Crystal & Symmetry & Case & Method & Remark & Result \\
\hline
clean Ge(111)-2×2 with adatoms & - & reaction SiH3Cl(g) → SiH2Cl* + H* (dissociative adsorption; SiH2Cl goes to the Ge rest atom and H to the Ge adatom) at an adatom and the nearest rest atom (bare Ge and bare Ge), 1.66 nm² cell & transition-state theory on HSE06-D3(BJ)//r2SCAN+rVV10 & r2SCAN+rVV10 missed its lab check on barriers & log10 of the rate of crossing the barrier in s⁻¹ (from the gas at 1 Torr, per free site, 300 °C) -0.7; log10 of the rate of crossing the barrier in s⁻¹ (from the gas at 1 Torr, per free site, 400 °C) -0.4; log10 of the rate of crossing the barrier in s⁻¹ (from the gas at 1 Torr, per free site, 500 °C) -0.1; log10 of the rate constant of crossing the barrier in s⁻¹ (from the adsorbed state, 300 °C) 5.3; log10 of the rate constant of crossing the barrier in s⁻¹ (from the adsorbed state, 400 °C) 6.1; log10 of the rate constant of crossing the barrier in s⁻¹ (from the adsorbed state, 500 °C) 6.7 \\
gaseous AsH2(SMe) & - & name: (methanethiolato)arsine & binary-encounter-Bethe (BEB) theory on G0W0 levels//ωB97X-D3(BJ) & not checked against measurements & electron-impact ionization rate coefficient (Maxwellian electrons, kT = 2 eV) 5.1e-16 m³/s; electron-impact ionization rate coefficient (Maxwellian electrons, kT = 3 eV) 3.7e-15 m³/s; electron-impact ionization rate coefficient (Maxwellian electrons, kT = 5 eV) 2.2e-14 m³/s; electron-impact ionization rate coefficient (Maxwellian electrons, kT = 10 eV) 1e-13 m³/s \\
the gas-phase ligand exchange Rh(hfac)(CO)2 + AlH(CH3)2 → RhH(CO)2 + Al(hfac)(CH3)2 & - & hfac: hexafluoroacetylacetonate & r2SCAN-D4//ωB97X-D3(BJ) & not checked against measurements & transition-state enthalpy at 298 K (relative to the separated reactants, singlet path, step 2 of 2) -121.6 kJ/mol \\
gas-phase reaction Sn(CH3)4 + N2H4 → Sn(NH2NH)(CH3)3 + CH4 & - & - & transition-state theory with Eckart tunneling on ωB97M-V//ωB97X-D3(BJ) & this method missed its lab check on rates & log10 of the reaction probability per collision (100 °C, high-pressure limit) -27.4; log10 of the reaction probability per collision (200 °C, high-pressure limit) -22.5; log10 of the reaction probability per collision (300 °C, high-pressure limit) -19.3; log10 of the reaction probability per collision (400 °C, high-pressure limit) -17.0 \\
amorphous indium gallium oxide with an atomic In:Ga ratio of 2:1 & - & In atom (bonded to 6 O; 2.90 Å from the defect) at interstitial H (charge -1; as a hydroxyl; nearest metals In at 2.6 Å, In at 2.6 Å, In at 2.8 Å, In at 2.9 Å and In at 3.3 Å) & LAK on r2SCAN geometries & such values missed their lab check, which had only other elements; a learned potential made the glass; metals trap two of the electrons, and in HSE06 such forms are almost never as stable as charge +1 & quadrupole coupling C_Q of ¹¹⁵In -221 MHz \\
Ru & P63/mmc & Ir migration by the vacancy mechanism, on Ru's site, paired with a vacancy of Ru & r²SCAN & not checked against measurements & migration barrier (within the (001) plane) 2.56 eV; upper bound on the migration barrier (in all three dimensions) 2.67 eV; top of the highest hop in which the guest moves (above the lowest guest-vacancy pair) 2.56 eV; solute-vacancy binding energy (positive if they attract) 0.11 eV \\
InAs (111)B (clean, 2x2 reconstruction) & - & reaction GaCl(g) → GaCl* (adsorption of a growth species), in-plane supercell area 1.92 nm² & HSE06-D3(BJ)//r2SCAN+rVV10 & not checked against measurements; a bond of the slab itself opens & adsorption energy (negative if bound) -1.07 eV \\
polar Pca2₁ ZrO2 with cation-site fractions of 6.25% Ba and 12.5% Nb & - & zero pressure, single Zr26Nb4Ba2O64 SQS realization, uniform (no nucleation or domain walls) switching via Pbcm with through-plane O displacement past the cations & GGA-PBEsol & not checked against measurements & switching barrier 76.2 meV per formula unit; energy of the reversed state relative to the start, with the dopants left in place 1.5 meV per formula unit; spontaneous polarization (half the charge switched along c) 63.8 μC/cm² \\
vacuum-separated HfO2 (-111) slab containing 6 cation layers and constructed from the monoclinic structure (space group P21/c) & - & with 2 H2O taken up on each face, doped with 2 N for O and 1 O vacancy per 44 Å² cell, dopants in the second cation layer & r2SCAN+rVV10 & not checked against measurements; sensitive to the arrangement of H & change on doping in the vacuum-level step (face near the dopants minus far face) 0.32 eV \\
elementary step SiCl2I2* → SiClI2* + Cl* at the Co/Si-terminated (110) surface of CoSi2 & - & - & optB88-vdW//rev-vdW-DF2 & the same calculation in rev-vdW-DF2 missed its lab check & activation barrier from the adsorbed reactant 0.57 eV; energy of the transition state relative to the gas-phase reactant -0.51 eV \\
ferroelectric o-phase (Pca21) ZrO2 (001) layer between two grounded C-terminated TaC (111) contacts & - & 8 cation layers thick, TaC (NaCl structure) strained to the film's in-plane lattice, single-domain state, abrupt interfaces, polarization zero at cubic fluorite & RPBE on r2SCAN+rVV10 geometries & not checked against measurements; an electrode reconstructed & out-of-plane electric field in the film (negative if it opposes the polarization) 2.1 MV/cm \\
AlN & - & B_Al–Ca_Al center, charge +1, spin 1, about C1 symmetry, nucleus: B with 3 N at 1.45 to 1.54 Å, part of the defect, 2.82 Å from the atom with the most spin & DD-PBE0 on HSE06 geometries & - & isotropic ¹¹B hyperfine coupling a 0.38 MHz; axial ¹¹B hyperfine coupling b (A∥ = a + 2b) 0.34 MHz; quadrupole coupling eQVzz/h of ¹¹B 3.47 MHz; net spin on the atom (in its Voronoi cell) -0.001 electrons \\
aqueous cleavage of the Si-O bond of Si(OH)3-OSO2OH (a cluster model of SiO2 in sulfuric acid) by H3PO4 with H3O⁺ & - & 3 additional explicit water molecules, 1 M preassociated etchant, associative pathway & ωB97M-V/SMD//B3LYP-D4 & this method missed its lab check & Gibbs energy of the product complex relative to the separated reactants (25 °C) -7.6 kJ/mol \\
HfS2(P-3m1):Br_S 5.56%, 1.7×10²¹ cm⁻³ & - & non-SOC calculation, bulk layered phase, ordered array of charge-neutral dopants, undoped lattice constants from r2SCAN+rVV10 & HSE06 on r2SCAN+rVV10 geometries & this method missed its lab check & optical effective mass of the electrons 0.706 m_e; unscreened plasma energy 1.80 eV \\
NH2/NH-terminated a-Si3N4, reconstructed, then dosed with HF at 3.4 nm⁻² & - & recoil ejection of SiF(NH2) from the surface, 1.16 nm² cell, 0 K, initial velocity along the outward normal given to the whole SiF(NH2) unit, which is anchored by 2 Si-N bonds and whose Si sits 2.02 Å below the top atom & r²SCAN & a learned potential made the glass & mean Bader charge of the N bonded to it (before the kick) -2.14 e \\
a shorted capacitor of polar (Pca21) Hf0.5Zr0.5O2 (001) between Ti-ended TiN(111) electrodes & - & 8 cation planes thick, ordered alloy, rock-salt TiN strained to fit the film, abrupt single-domain model, polarization counted from cubic fluorite, with 1/6 O removed for each outermost cation at its top interface, at the top electrode & spin-polarized r2SCAN+rVV10 on geometries relaxed without spin & the same calculation in r2SCAN+rVV10 missed its lab check; a band edge is near the Fermi level in r2SCAN+rVV10, so carriers may spill into the film; electrons in the film probably pin an interface's barrier; includes any change in the interface's bonding & change in the electron barrier on polarization switching (pointing away from the electrode minus toward it) 0.54 eV \\